Simulation summary

## BaNd2Mo4O16 (space group C2/c)
DFT-r2SCAN results
elastic constant (C11): 95.4 GPa
elastic constant (C12): 40.2 GPa
elastic constant (C13): 22.7 GPa
elastic constant (C22): 122 GPa
elastic constant (C23): 37.3 GPa
elastic constant (C33): 68.9 GPa

## Y2MgNiO6 (yttrium magnesium nickel oxide) (space group R-3, no. 148)
r2SCAN+U shifted to the HSE06 gap results
refractive index at 589 nm (across c): 2.47
refractive index at 589 nm (along c): 2.44